Simulation summary

Q: What does DFT-HSE06 give for an O vacancy with added H near the interface of SiO2 on the polar faces of GaN (0.7 Å into the amorphous SiO2 from interface 1, the Ga face, (0001), of GaN against SiO2) (remark: one site in one model; shallow levels aren't counted; the passivant doesn't stay bonded at the defect; includes a wider rearrangement of the stack)?
A: The stable charge with the Fermi level at the VBM of GaN is 3 e and the stable charge with the Fermi level at the CBM of GaN is -1 e.

Q: What does HISS give for interstitial H near the Al2O3/GaN(0001) interface (4.6 Å into amorphous Al2O3 from interface 2, N face (000-1) of GaN against Al2O3, bonded to 1 O at charge +1 and to 1 Al at charge -1) (remark: one site in one model; shallow levels aren't counted; its depth differs with its charge)?
A: The stable charge with the Fermi level at the VBM of GaN is 1 e and the stable charge with the Fermi level at the CBM of GaN is -1 e.

Task: estimate the HISS result for an N vacancy near the interface of pseudomorphic Al0.25Ga0.75N on GaN(0001) (6.1 Å into the Al0.25Ga0.75N from interface 1, the Ga face, (0001), of GaN against Al0.25Ga0.75N, at a site bonded to 1 Al + 3 Ga) (remark: one site in one model; shallow levels aren't counted).
Answer: stable charge with the Fermi level at the VBM of GaN 3 e and stable charge with the Fermi level at the CBM of GaN -1 e

Q: What does DFT-r2SCAN give for a near-interface Ga dangling bond with three N back-bonds at Si3N4 on both polar faces of GaN (interface 1 (Si3N4 on Ga-polar GaN(0001)), 0.6 Å into the GaN) (remark: one site in one model; shallow levels aren't counted)?
A: The stable charge with the Fermi level at the VBM of GaN is 1 e and the stable charge with the Fermi level at the CBM of GaN is 0.00 e.